Calculated properties

* LiNbO3-type ZnTiO3 in R3c, Pb substituting for Ti, 1 in 8: HSE06 theoretical largest energy gap near the Fermi level 3.842 eV, theoretical occupied-unoccupied gap 3.842 eV [lab value: undoped ZnTiO3 (R-3): band gap = 3.1 eV]
* LaYTl2S4 in P2/m, monoclinic, neutral point defect Tl_La, supercell of 32 atoms: r2SCAN theoretical largest energy gap near the Fermi level 1.128 eV, theoretical occupied-unoccupied gap 0.402 eV
* KTaO3 (potassium metatantalate) in Pm-3m, cubic, point defect W_K, site fraction 1/8: RS-DDH (remark: doubtful: the moment doesn't fit the electron count, so bands are partly filled on this k-mesh) theoretical largest energy gap near the Fermi level 2.310 eV, theoretical occupied-unoccupied gap 0.000 eV, total spin moment per cell 3.75 Bohr magnetons, largest on-site spin moment 2.984 Bohr magnetons [lab value: KTaO3 (Pm-3m): band gap = 3.5 eV (n-type)]
* Mg2SnSiP4 in I-4, Ga substituting for Sn, 1 in 8: HSE06 theoretical largest energy gap near the Fermi level 2.231 eV, theoretical occupied-unoccupied gap 0.000 eV
* InAl3PAs3 in Pm, monoclinic, neutral point defect v_As (site 1 of 6), supercell of 32 atoms: rMS-RPBEl theoretical largest energy gap near the Fermi level 0.556 eV, theoretical occupied-unoccupied gap 0.000 eV
* YSc6InN8 in R3m, rhombohedral: HSE06 theoretical largest energy gap near the Fermi level 1.206 eV, theoretical occupied-unoccupied gap 1.206 eV
* rutile GeO2 in P42/mnm, Te substituting for Ge, 25% Te: HSE06 theoretical largest energy gap near the Fermi level 1.178 eV, theoretical occupied-unoccupied gap 1.178 eV [lab value: undoped GeO2 (rutile, P42/mnm): band gap = 4.68 eV]
* Sb2SSeTe, point defect Sn_Sb (site 4 of 6) in a sheet, site fraction 1/18: r2SCAN (remark: doubtful: the cells may differ in a second way, such as a distortion that only some of them made, so their differences needn't come from the stated change) theoretical largest energy gap near the Fermi level 0.471 eV
* Cs2PSe5 in P-1, triclinic, point defect As_P, site fraction 1/4: HSE06 theoretical largest energy gap near the Fermi level 2.371 eV, theoretical occupied-unoccupied gap 2.371 eV
* MgMnC2O6 in R-3, rhombohedral, neutral point defect v_Mn, supercell of 40 atoms: HSE06 theoretical largest energy gap near the Fermi level 1.828 eV, theoretical occupied-unoccupied gap 0.975 eV, total spin moment per cell 13 Bohr magnetons, largest on-site spin moment 4.458 Bohr magnetons
* MgCd2HgTe4 in Pm, monoclinic, point defect Cl_Te (next to 1 Cd, 2 Hg and 1 Mg), site fraction 1/16: HSE06 theoretical largest energy gap near the Fermi level 1.280 eV, theoretical occupied-unoccupied gap 0.000 eV
* HgZn5S3Se3 in Pm, monoclinic, neutral point defect S_Se (site 3 of 3), supercell of 24 atoms: HSE06 theoretical largest energy gap near the Fermi level 2.122 eV, theoretical occupied-unoccupied gap 2.122 eV
* CdHg3ZnS5 in Cm, monoclinic, point defect Ag_Hg (site 3 of 3), site fraction 1/9: r2SCAN theoretical largest energy gap near the Fermi level 0.401 eV, theoretical occupied-unoccupied gap 0.000 eV
* ZnCdTe2 in P3m1, trigonal: r2SCAN theoretical largest energy gap near the Fermi level 1.246 eV, theoretical occupied-unoccupied gap 1.246 eV
* Cs2BaThS4 in P2/m, monoclinic, neutral point defect S_Th, supercell of 32 atoms: DSH theoretical largest energy gap near the Fermi level 2.556 eV, theoretical occupied-unoccupied gap 2.556 eV
* Sc5In2AlN8 in C222, orthorhombic, point defect O_N (next to 1 Al, 1 In and 4 Sc), site fraction 1/16: PBEsol theoretical largest energy gap near the Fermi level 0.858 eV, theoretical occupied-unoccupied gap 0.000 eV
* FeSeS in P21/c, monoclinic, neutral point defect Se_S, supercell of 24 atoms: LDA theoretical largest energy gap near the Fermi level 0.433 eV, theoretical occupied-unoccupied gap 0.433 eV
* BaIn2S2Se2 in Cccm, P substituting for S, 1 in 8: PBEsol (remark: doubtful) theoretical largest energy gap near the Fermi level 1.432 eV
* Li2NiO3 in C2/m, monoclinic, point defect Pt_Ni, site fraction 1/8: r2SCAN+rVV10 theoretical largest energy gap near the Fermi level 1.140 eV, theoretical occupied-unoccupied gap 1.140 eV
* RbTlO in C2/m, monoclinic, neutral point defect v_O, supercell of 36 atoms: HSE06 theoretical largest energy gap near the Fermi level 1.218 eV, theoretical occupied-unoccupied gap 0.860 eV
* Hg3Zn5Te8 in Cm: HISS theoretical largest energy gap near the Fermi level 1.439 eV, theoretical occupied-unoccupied gap 1.439 eV
* 2H-copper aluminum dioxide, point defect Se_O, site fraction 1/16: HSE06 theoretical largest energy gap near the Fermi level 2.693 eV, theoretical occupied-unoccupied gap 2.693 eV
* davemaoite (monocalcium silicate) in Pm-3m, cubic, point defect Gd_Ca, site fraction 1/8: HSE06 theoretical largest energy gap near the Fermi level 5.378 eV, theoretical occupied-unoccupied gap 0.000 eV
* Ra2AsI in R-3m, rhombohedral, neutral point defect v_I, supercell of 28 atoms: rev-vdW-DF2 (remark: doubtful: the moment doesn't fit the electron count, so bands are partly filled on this k-mesh) theoretical largest energy gap near the Fermi level 0.494 eV, theoretical occupied-unoccupied gap 0.000 eV